compound  space group  case  method  remark  result
zinc-blende InP  F-43m  interstitial N  HSE06 hybrid DFT  -  distance from the N atom to its nearest neighbour, P (charge +1) 1.69 Å; distance from the N atom to its nearest neighbour, P (charge 0) 1.61 Å
B3 aluminium phosphide  -  interstitial nitrogen atom  r2SCAN meta-GGA  this charge state isn't settled  distance from the N atom to its nearest neighbour, P (charge +1) 1.62 Å